First-principles data

cubic MgCd₃Te₄ (space group No. 215), Cd monovacancy (VCd) | r²SCAN+rVV10 with HSE06 band edges (remark: further charges may be stable) | emission FWHM at 300 K for electron capture in charge state -1 0.36 eV
hexagonal Hf₂GaC (101̄1) surface (space group No. 194), Ga-terminated, with Hf and C beneath | DFT-r2SCAN | work function Φ 3.83 eV
monoclinic LiTa₃O₈ (space group No. 15), neutral Li monovacancy (VLi), Li-rich limit | DFT-r2SCAN | formation enthalpy 5.90 eV
AlB2-type YSi₂, dilute Sr dopant | DFT-r2SCAN (remark: it replaces Y; with a chemical potential of -1.93 eV for the replaced atom) | solution enthalpy referenced to the pure solute element -1.04 eV
monoclinic InAlTe₃ (space group No. 9), substitutional F on the Te site (FTe), lattice site 4a (0.39 0.43 0.65), growth environment most favourable for its incorporation | r²SCAN+rVV10 with HSE06 band edges | formation energy at the VBM for charge state +1 0.98 eV | formation energy at the VBM for charge state 0 1.59 eV | formation energy at the VBM for charge state -1 2.20 eV
tetradymite Bi₂Te₂S, S monovacancy (VS) | r²SCAN+rVV10 with HSE06 band edges (remark: further charges may be stable) | (+2/+1) CTL above the VBM 0.66 eV | (+2/+1) CTL below the CBM 0.12 eV | (+1/0) CTL above the VBM 0.67 eV | (+1/0) CTL below the CBM 0.11 eV
tetragonal BaPr₂MnS₅ (001) surface (space group No. 140), terminated by half a layer of BaMn, with 2 S beneath, from the bulk band edges | DFT-HSE06 (remark: 4f levels left out) | ionisation energy 4.04 eV
orthorhombic MgSiP₂ (space group No. 33), Si antisite on the P site (SiP), lattice site 4a (0.1 0.15 0.4), growth environment most favourable for its incorporation | r²SCAN with HSE06 band edges | formation energy for E_F in the middle of the band gap 1.72 eV